Compound & Symmetry & System & Theory & Remark & Result \\
\hline
CuCo$_3$TiTa & R3m, No. 160 & +1.6% uniaxial strain along [0001] & optB88-vdW & - & N(E) within ~0.2 eV of E$_F$ 1.321 states/eV per atom \\
Cd$_2$BaRb$_2$Se$_4$ & C2/m, No. 12 & - & vdW-DF-cx & - & CBM effective mass 0.22 mₑ \\
Nb$_3$TiSi$_2$Sn$_2$ & P$\bar{6}$m2, No. 187 & - & AM05 & doubtful: it includes the strain energy of another functional's geometry & relative energy E$_{rel}$ (reference: P3m1 ordering) 0.378 meV atom⁻¹ \\
Mn2NiZnC & P4/mmm & - & PBEsol & - & compression modulus 210 GPa \\
Sn$_2$AgAu$_2$Ni$_3$ & Amm2, No. 38 & - & PET-OMat-S (machine-learned potential) & without LO-TO splitting & maximum zone-center phonon frequency (no LO-TO splitting) 207 cm-1 \\
AlTaK$_2$O$_6$ & Fm$\bar{3}$m, No. 225 & -3% uniaxial strain along [001] & LDA & - & N(E) within ~0.2 eV of E$_F$ 0.595 states/eV per atom \\
Nb3Al2 & P4/mbm & at 20 GPa & r2SCAN & - & N(E) within ~0.2 eV of E$_F$ 0.342 states/eV per atom \\
SnTe & Pnma, No. 62 & +1.6% biaxial strain in the (100) plane & r2SCAN+rVV10 & - & longest Te bond length in the first coordination shell 2.998 Å; strain along the (100) plane normal -0.586 % \\
C$_{12}$H$_{16}$Cl$_4$N$_2$O$_6$Pt & P$\bar{1}$, No. 2 & at 4 GPa & HISS & - & calculated E$_g$^dir 2.963 eV \\
Fe14AlSn & Cmmm & -1% biaxial strain in the (010) plane & HSE06 & - & calculated band-gap energy 0.0 eV \\
layered perovskite MoSr$_2$O$_4$ & - & +2% uniaxial strain along [001], other dimensions held & PBEsol & - & N(E) within ~0.2 eV of E$_F$ 0.332 states/eV per atom; ΔE vs. the undeformed cell 3.646 meV atom⁻¹; σ$_{uniaxial}$ (tensile > 0) 4.470 GPa \\
Al$_2$SSe$_2$ & Cc, No. 9 & -0.5% uniaxial strain along [001] & HSE06 & - & calculated E$_g$^dir 3.728 eV; directionally averaged hole effective mass (harmonic mean) 1.396 mₑ; ΔE vs. the undeformed cell 0.151 meV atom⁻¹; σ$_{uniaxial}$ (tensile > 0) -0.366 GPa \\
Zr$_3$N & P6$_3$22, No. 182 & - & PBEsol & doubtful: the average over energy may be far from the value at the Fermi level itself, and can even change the other way & N(E) within ~0.2 eV of E$_F$ 0.696 states/eV per atom \\
Ag$_2$AuPt & R$\bar{3}$m, No. 166 & -1.2% uniaxial strain along [0001] & r2SCAN & - & N(E) within ~0.2 eV of E$_F$ 0.328 states/eV per atom; avg. Fermi velocity v$_F$ 9.997 10⁵ m/s; σ$_{uniaxial}$ (tensile > 0) -1.833 GPa \\
Zn$_2$Sn$_2$SeTe$_3$ & P3m1, No. 156 & - & r2SCAN+rVV10 & - & mean atomic volume 35 Å³ per atom \\
Pt$_5$ScSb & P4/mmm, No. 123 & - & WC & - & calculated band-gap energy 0.0 eV \\